NaBiMn2O6 (Ima2) | GGA-PBE | magnetic moment per atom: 0.0 Bohr magnetons per atom